Calculated properties

Task: estimate the rev-vdW-DF2 result for TaSn2S2Se4 in C2/m.
Answer: E_f -0.52 eV atom⁻¹

Q: What does r²SCAN give for TiWCoAl6 in P2?
A: The E_f is -0.15 eV atom⁻¹.